Cl5 In1 Mn1 Sr1 (C2/c, no. 15); r2SCAN + SOC; Mn orbital moment for magnetization along [1 0 −0.14]: 0.005 μ_B; Mn orbital moment for magnetization along the b axis: 0.004 μ_B
Fe1 Mn2 (I4/mmm, no. 139); r2SCAN + SOC; orbital moment μ_L of Mn for spins parallel to the c axis: 0.001 μ_B; orbital moment μ_L of Fe for spins parallel to the c axis: 0.043 μ_B; manganese orbital moment m_orb for S ∥ a: 0.005 μ_B; iron orbital moment m_orb for S ∥ a: 0.046 μ_B
PdVSe4 (Cm); r2SCAN + SOC; V orbital moment for magnetization along [−0.11 0 1]: -0.010 μ_B
V2FePt (P4/mmm); r2SCAN + SOC; orbital moment μ_L of Fe for spins parallel to the c axis: 0.034 μ_B; iron orbital moment m_orb for S ∥ a: 0.025 μ_B
FeCo3 (Pnma); r2SCAN + SOC; orbital moment μ_L of Fe for spins parallel to the c axis: 0.062 μ_B; Fe orbital moment for magnetization along the b axis: 0.063 μ_B
Cl9 Fe2 Tl3 (P3̄m1, no. 164); r2SCAN + SOC; orbital moment μ_L of Fe for spins parallel to the c axis: 0.033 μ_B; iron orbital moment m_orb for S ∥ a: 0.031 μ_B
Fe3 Sn1 Ta2 (P6₃/mmc, no. 194); r2SCAN + SOC; orbital moment μ_L of Ta for spins parallel to the c axis: 0.012 μ_B; tantalum orbital moment m_orb for S ∥ a: -0.019 μ_B
Cr1 Cs1 Te3 Zn1 (P2₁/m, no. 11); r2SCAN + SOC; Cr orbital moment for magnetization along [1 0 0.61]: 0.023 μ_B; Cr orbital moment for magnetization along the b axis: 0.020 μ_B
Cr1 Hf1 Si1 (P6̄2m, no. 189); r2SCAN + SOC; orbital moment μ_L of Hf for spins parallel to the c axis: -0.028 μ_B; orbital moment μ_L of Cr for spins parallel to the c axis: -0.020 μ_B; hafnium orbital moment m_orb for S ∥ a: -0.028 μ_B; chromium orbital moment m_orb for S ∥ a: -0.021 μ_B
O4 Sr2 Tc1 (I4/mmm, no. 139); r2SCAN + SOC; μ_orb of Tc (spins ∥ [1 1̄ 0]): -0.035 μ_B; μ_orb of Tc (spins ∥ [110]): -0.035 μ_B
Fe8 Hf1 W3 (P3m1, no. 156); r2SCAN + SOC; orbital moment μ_L of Hf for spins parallel to the c axis: -0.024 μ_B; hafnium orbital moment m_orb for S ∥ a: -0.037 μ_B
Al2 Cr1 Cu1 (P4/mmm, no. 123); r2SCAN + SOC; orbital moment μ_L of Cr for spins parallel to the c axis: -0.009 μ_B; chromium orbital moment m_orb for S ∥ a: -0.008 μ_B
Cu1 Pd1 Rh1 V1 (P4mm, no. 99); r2SCAN + SOC; orbital moment μ_L of Rh for spins parallel to the c axis: 0.023 μ_B; vanadium orbital moment m_orb for S ∥ a: -0.004 μ_B; rhodium orbital moment m_orb for S ∥ a: 0.018 μ_B
C1 Mg1 Mn1 Ni2 (P4/mmm, no. 123); r2SCAN + SOC; orbital moment μ_L of Mn for spins parallel to the c axis: 0.011 μ_B; manganese orbital moment m_orb for S ∥ a: 0.014 μ_B
Fe2 Ir1 Zr3 (P4/mmm, no. 123); r2SCAN + SOC; orbital moment μ_L of Fe for spins parallel to the c axis: 0.038 μ_B; orbital moment μ_L of Ir for spins parallel to the c axis: 0.007 μ_B; iron orbital moment m_orb for S ∥ a: 0.036 μ_B; iridium orbital moment m_orb for S ∥ a: 0.027 μ_B
B4 Cr1 Mg1 (P6/mmm, no. 191); r2SCAN + SOC; orbital moment μ_L of Cr for spins parallel to the c axis: -0.016 μ_B
In2 Ni1 Rh4 Sc1 (P4/mmm, no. 123); r2SCAN + SOC; orbital moment μ_L of Rh for spins parallel to the c axis: 0.018 μ_B; rhodium orbital moment m_orb for S ∥ a: 0.013 μ_B
Fe1 Ni15 Sb4 (P4/mmm, no. 123); r2SCAN + SOC; orbital moment μ_L of Fe for spins parallel to the c axis: 0.052 μ_B; iron orbital moment m_orb for S ∥ a: 0.052 μ_B
La1 Ni9 Y2 (R3̄m, no. 166); r2SCAN + SOC; orbital moment μ_L of La for spins parallel to the c axis: -0.006 μ_B; orbital moment μ_L of Y for spins parallel to the c axis: -0.003 μ_B; lanthanum orbital moment m_orb for S ∥ a: -0.005 μ_B; yttrium orbital moment m_orb for S ∥ a: -0.003 μ_B
Cr1 Mn3 O8 (R3̄m, no. 166); r2SCAN + SOC; orbital moment μ_L of Mn for spins parallel to the c axis: -0.014 μ_B; orbital moment μ_L of Cr for spins parallel to the c axis: -0.018 μ_B; manganese orbital moment m_orb for S ∥ a: -0.012 μ_B
ordered CoPtGe₀.₅Si₀.₅ (P4mm, no. 99); r2SCAN + SOC; orbital moment μ_L of Co for spins parallel to the c axis: 0.028 μ_B; orbital moment μ_L of Si for spins parallel to the c axis: 0.003 μ_B; germanium orbital moment m_orb for S ∥ a: 0.004 μ_B; silicon orbital moment m_orb for S ∥ a: 0.002 μ_B
Ir2 Ni4 Rh3 (C2/m, no. 12); r2SCAN + SOC; Ir orbital moment for magnetization along [0.07 0 1]: 0.018 μ_B; Ir orbital moment for magnetization along the b axis: 0.043 μ_B
Al3 Fe1 In2 Y3 (P6̄2m, no. 189); r2SCAN + SOC; μ_orb of Y (spins ∥ [120]): -0.005 μ_B; μ_orb of Fe (spins ∥ [120]): 0.053 μ_B
Ir1 Mn1 Ru1 Si1 (F4̄3m, no. 216); r2SCAN + SOC; μ_orb of Mn (spins ∥ [1 1̄ 1]): 0.045 μ_B; μ_orb of Mn (spins ∥ [110]): 0.047 μ_B